With HISS, we obtain for S on O's site near the interface of amorphous HfO2 on monolayer MoS2 (6.0 Å into the amorphous HfO2 from interface 1, at a site bonded to 3 Hf, Fermi level at the VBM of monolayer MoS2, against orthorhombic S8 and O2 molecules) (remark: one site in one model; not checked against measurements) an E_f (q = +2) of 1.35 eV, an E_f (q = +1) of 3.13 eV and an E_f (q = 0) of 3.66 eV.
With r²SCAN+rVV10//rev-vdW-DF2, we obtain for Rh(cyclo[CCHCHCHCH]) adsorbed on Al/Rh-terminated RhAl(110) precovered with 4.9 AlCl per nm² (1.01 nm² cell) (remark: the same calculation in rev-vdW-DF2 missed its lab check on clean surfaces; an adsorbed state may be short-lived) a ΔEf (vs. Rh(s), CH4(g), H2(g)) of 5.37 eV and a ΔE_ads relative to the clean surface (positive = weaker adsorption) of -1.55 eV.
Calculations on dmap adsorbed on Al-terminated NiAl(100) (dmap: 1-dimethylamino-2-propoxide) with rev-vdW-DF2 (remark: this method missed its lab check) yield an E_form using CH4, H2O, NH3 and H2 gases as references of 1.82 eV.
With RPBE//rev-vdW-DF2, we obtain for NH2 on Mo(321) with 6.3 preadsorbed I atoms per nm² (lateral cell area: 1.11 nm²) (remark: the same calculation in rev-vdW-DF2 missed its lab check on clean surfaces) an E_f (vs. NH3(g), H2(g)) of -0.53 eV and a ΔE_ads relative to the clean surface (positive = weaker adsorption) of 0.79 eV.
Calculations on O vacancy in amorphous In–Ga–O with a cation ratio In:Ga of 2:1 (averaged over 3 sites with 3 In neighbours around the O site, EF at the CBM, relative to ½O2) with HSE06 (remark: a learned potential made the glass; not checked against measurements) yield an E_f (q = +2) of 2.64 eV.
With HISS, we obtain for interstitial H near the interface of HfO2 on GaAs(110) (1.9 Å into the GaAs from interface 2, the lower (110) face of GaAs against HfO2, bonded to 1 As + 1 Ga at charge +1, bonded to 1 Ga at charge -1, Fermi level at the VBM of GaAs, against H2 molecules) (remark: one site in one model; its depth differs with its charge; not checked against measurements) an E_f (q = +1) of 0.63 eV.
Calculations on a neutral Ni vacancy in Ni2Si (Pnma) (rich limits set by the pure elements or spontaneous vacancies, ignoring other compounds) with PBEsol on r²SCAN geometries (remark: not checked against measurements) yield a defect formation energy (Ni-rich) of 1.26 eV and a defect formation energy (Si-rich) of 0.32 eV.
Calculations on a Ga vacancy near the HfO2/GaN(0001) interface (6.1 Å inside GaN from interface 1 (GaN Ga face (0001) against HfO2), bonded to 4 N, EF at the top of the GaN valence band, μ_Ga = μ(α-Ga)) with HSE06 (remark: one site in one model; a hybrid's energy for a metal is a doubtful reference; not checked against measurements) yield an E_f (q = 0) of 7.84 eV, an E_f (q = -1) of 9.19 eV and an E_f (q = -2) of 10.92 eV.
Calculations on self-trapped holes (a peroxide at charge +2) in amorphous Ga-Zn oxide (Ga:Zn = 2:1) (on atoms up to a few Å from a valence-band-edge O atom initially bound to Ga at 1.82 Å and to Zn at 1.85 and 1.91 Å, Fermi energy at the conduction band edge, with respect to the perfect film) with HSE06 (relaxed in HSE06) (remark: a learned potential made the glass; not checked against measurements, and a related check on crystals missed; one site in one model) yield an E_f (q = +2) of 4.75 eV.
With DD-PBE0, we obtain for Cl-doped amorphous In-Zn-O (one Cl_O, In:Zn = 5:1) (at an O site with original In–O bond lengths of 2.10, 2.11 and 2.15 Å, EF at the CBM, referenced to ½Cl2 and ½O2) (remark: a learned potential made the glass; not checked against measurements; one site in one model; may include the glass's own relaxation; includes a lasting rearrangement of the glass) an E_f (q = +1) of 0.97 eV.
With r²SCAN, we obtain for V_Ge near the interface of HfO2 over SiO2 on Si0.5Ge0.5(001) biaxially strained to Si (1.7 Å into the Si0.5Ge0.5 from interface 1, the upper (001) face of Si0.5Ge0.5 against SiO2, at a site bonded to 4 Si, Fermi level at the VBM of Si0.5Ge0.5, against Ge) (remark: one site in one model; a nearby site is lower; a lower state of another sort isn't counted; includes a wider rearrangement of the stack; not converged with the cell's size; not checked against measurements) an E_f (q = -2) of 3.50 eV.
Calculations on SiN(CH3)2* on CsCl-structured RuSi(110), Ru/Si-terminated, precovered with 14.4 Si nm⁻² (lateral cell area: 0.97 nm²) with r²SCAN+rVV10//rev-vdW-DF2 (remark: the same calculation in rev-vdW-DF2 missed its lab check on clean surfaces; the surface itself rearranges) yield an E_form using CH4, NH3, SiH4 and H2 gases as references of 1.36 eV and a ΔE_ads relative to the clean surface (positive = weaker adsorption) of 0.82 eV.
Calculations on N_O defect near the interface between amorphous HfO2 and the amorphous In3GaZn2O8 beneath it (0.5 Å into the amorphous In3GaZn2O8 from interface 1, at a site bonded to 1 Ga + 1 Hf + 1 Zn, Fermi level at the VBM of amorphous In3GaZn2O8, against N2 molecules and O2 molecules) with r²SCAN (remark: one site in one model; includes a wider rearrangement of the stack; not checked against measurements) yield an E_f (q = -1) of 5.85 eV.
With rev-vdW-DF2, we obtain for CH3N(CH3)CH2CH2NCH3 adsorbed on the Al-terminated Ni2Al3(10-11) surface (remark: this method missed its lab check) a formation energy w.r.t. CH4(g) + NH3(g) + H2(g) of 2.74 eV.
With rev-vdW-DF2, we obtain for C2H5(ads) on PhEt/Ru(0001) (PhEt coverage 1.3 nm⁻²) (1.59 nm² cell, PhEt: ethylbenzene) (remark: this method missed its lab check on clean surfaces) an E_f (vs. CH4(g), H2(g)) of 0.94 eV.
Calculations on a near-interfacial Ge_i defect in a heterostructure of HfO2/SiO2 on Si0.75Ge0.25(001) epitaxially strained to Si (7.0 Å into the Si0.75Ge0.25 from interface 4, the lower (001) face of Si0.75Ge0.25 against SiO2, bonded to 2 Ge + 4 Si at charge +2, bonded to 3 Si at charge -2, Fermi level at the VBM of Si0.75Ge0.25, against Ge) with HISS (remark: one site in one model; not checked against measurements) yield an E_f (q = +2) of 3.43 eV, an E_f (q = +1) of 4.07 eV, an E_f (q = 0) of 4.29 eV and an E_f (q = -1) of 5.46 eV.
With rev-vdW-DF2, we obtain for CH3CH2O adsorbed on the (111) surface of iridium precovered with 1.9 hfac per nm² (1.61 nm² cell, hfac: hexafluoroacetylacetonate) (remark: this method missed its lab check on clean surfaces) a formation energy w.r.t. CH4(g) + H2O(g) + H2(g) of 1.56 eV.
With optB88-vdW//rev-vdW-DF2, we obtain for Rh(cyclo[C(CHCH3)CHCHCHCH]) adsorbed on Rh(100) (remark: the same calculation in rev-vdW-DF2 missed its lab check; an adsorbate's ring lies on the surface, and has nearly left its metal) a ΔEf (vs. Rh(s), CH4(g), H2(g)) of 5.25 eV.
With r²SCAN, we obtain for substitutional Zn on the Si site near the a-SiO2/a-InGaZnO4 interface, model 2 (5.7 Å into the amorphous SiO2 from interface 2, at a site bonded to 4 O, Fermi level at the VBM of amorphous InGaZnO4, against hcp Zn and Si) (remark: one site in one model; not checked against measurements) an E_f (q = -1) of 9.30 eV and an E_f (q = -2) of 10.81 eV.
With HSE06, we obtain for interstitial H near the interface of SiO2 on 4H-SiC(1-100) (1.7 Å into the amorphous SiO2 from interface 1, bonded to 1 O at charge +1, bonded to 1 O at charge -1, Fermi level at the VBM of 4H-SiC, against H2 molecules) (remark: one site in one model; not checked against measurements) an E_f (q = +1) of -0.97 eV.
With optB88-vdW//rev-vdW-DF2, we obtain for the SiH2CH3 adsorbate on the Si termination of NiSi2(111) with an existing PF3 adlayer (1.7 PF3 nm⁻²) (lateral cell area: 1.15 nm²) (remark: the same calculation in rev-vdW-DF2 missed its lab check on clean surfaces; an adsorbed state may be short-lived) a formation energy w.r.t. CH4(g) + SiH4(g) + H2(g) of -0.65 eV and a ΔE_ads relative to the clean surface (positive = weaker adsorption) of -0.12 eV.
With r²SCAN, we obtain for an interstitial O defect in the near-interface region of an Al2O3/4H-SiC(0001) stack (5.0 Å into the 4H-SiC from interface 2, the C face, (000-1), of 4H-SiC against Al2O3, bonded to 1 C + 2 Si at charge +2, bonded to 3 Si at charge -2, Fermi level at the VBM of 4H-SiC, against O2 molecules) (remark: one site in one model; not checked against measurements) an E_f (q = +2) of 1.33 eV, an E_f (q = +1) of 0.81 eV, an E_f (q = 0) of 0.61 eV and an E_f (q = -2) of 5.19 eV.
Calculations on interstitial hydrogen close to the interface between Al2O3 and In0.5Ga0.5As(110) (0.1 Å into the In0.5Ga0.5As from interface 2, the lower (110) face of In0.5Ga0.5As against Al2O3, bonded to 1 As at charge +1, bonded to 1 Ga at charge -1, Fermi level at the VBM of In0.5Ga0.5As, against H2 molecules) with r²SCAN (remark: one site in one model; its depth differs with its charge; not checked against measurements) yield an E_f (q = +1) of 0.19 eV.
With rev-vdW-DF2, we obtain for SiBrCH3 on a ScSi(010) surface terminated by both Sc and Si atoms (indexed with c < a < b) (remark: this method missed its lab check; some starts fell apart, so it may be short-lived) an E_form using CH4, SiH4, HBr and H2 gases as references of -0.11 eV.